{"compound": "NaIO2F2", "space_group": "Cmcm", "system": "Hg substituting for Na, 1 in 4", "method": "r²SCAN", "largest spin moment on one atom [μB]": 0.455}
{"compound": "InGa2Bi3", "space_group": "P3m1", "method": "r²SCAN", "remark": "doubtful: it includes the strain energy of another functional's geometry", "energy of formation [eV/atom]": 0.0}
{"compound": "B20 NiSi(001)", "system": "11.2 Å slab", "method": "r²SCAN", "surface energy [J/m2]": 0.9}
{"compound": "cubic perovskite BaZrO3", "system": "V_Zr (q = 0), 40-atom simulation cell", "method": "GGA-PBEsol", "remark": "doubtful: the moment doesn't fit the electron count, so bands are partly filled on this k-mesh", "net spin moment of the cell [μB]": 2.992, "largest spin moment on one atom [μB]": 0.436}
{"compound": "Ta2O5(010)", "space_group": "Pmmn", "system": "19.5 Å slab", "method": "GGA-PBEsol", "ionization energy [eV]": 5.6}
{"compound": "Nb3CN2", "space_group": "R32", "system": "V_Nb (q = 0), 24-site supercell, all Δμ = 0 relative to the elemental phases", "method": "PET-OMat-S (machine-learned potential)", "defect formation energy [eV]": 4.5}
{"compound": "zinc-blende SiGe", "space_group": "F-43m", "system": "Mn substituting for Si, 1 in 16", "method": "r²SCAN+rVV10", "net spin moment of the cell [μB]": 3, "largest spin moment on one atom [μB]": 3.704}
{"compound": "phi-AgIn2", "space_group": "I4/mcm", "system": "Cd substituting for In, 6.25% Cd", "method": "GGA-PBEsol", "density of states within about 0.4 eV of the Fermi level [states/eV per atom]": 0.364}
{"compound": "Sc2Sn2O7", "space_group": "Fd-3m", "system": "Sc_i (q = 0), 44-atom simulation cell", "method": "GGA-PBEsol", "largest shift of a host atom [Å]": 0.423}
{"compound": "Cd3SSe2", "space_group": "P-3m1", "system": "neutral S vacancy, 24-atom cell", "method": "GGA-PBE", "density of states within about 0.4 eV of the Fermi level [states/eV per atom]": 0.143}
{"compound": "Hf2GeSi3N8", "space_group": "Cm", "method": "DFT-LDA", "volume [Å³/atom]": 10}
{"compound": "Ga2Al2P3As(010)", "space_group": "Cm", "system": "3.9 Å slab", "method": "r²SCAN+rVV10", "ionization energy [eV]": 6.0}
{"compound": "HfNbCrN3", "space_group": "P3m1", "system": "(11-20) surface, 7.9 Å film", "method": "r²SCAN", "remark": "doubtful: it includes the strain energy of another functional's geometry", "surface energy [J/m2]": 2.6}
{"compound": "Zr", "system": "(111) film, about 10 Å thick, with Ti for the outermost Zr", "method": "WC", "density of states within about 0.2 eV of the Fermi level [states/eV per atom]": 1.631, "spin polarisation near the Fermi level [%]": 19.82, "largest spin moment on one atom [μB]": 0.713}
{"compound": "BaFe2PAs(100)", "space_group": "I4mm", "system": "5.7 Å slab", "method": "revPBE", "remark": "doubtful", "theoretical band gap [eV]": 0.0}
{"compound": "PtPdSi", "space_group": "P-62m", "method": "MS2", "remark": "doubtful: it includes the strain energy of another functional's geometry", "energy of formation [eV/atom]": -0.7}